First-principles data

- Ga2Co2Se5 (P-3m1, trigonal), at 4.5 GPa: r2SCAN+rVV10 (remark: doubtful) electronic density of states near the Fermi level (within about 0.2 eV) 0.189 states/eV per atom
- Ba4O3 (R-3m, rhombohedral), at 4 GPa: PBEsol electronic density of states near the Fermi level (within about 0.2 eV) 0.340 states/eV per atom
- AlFe3 (I4/mmm, tetragonal), spins ferromagnetic: r2SCAN electronic density of states near the Fermi level (within about 0.2 eV) 0.766 states/eV per atom, spin polarisation near the Fermi level -50.15 %, highest spin moment of any atom 2.553 μ_B [experimental value: AlFe3 (phase not stated): ordered moment 1.5 μB (for Fe, 0 K, site A)]
- Mo5Ni2 (C2/m): r2SCAN+rVV10 electronic density of states near the Fermi level (within about 0.2 eV) 0.781 states/eV per atom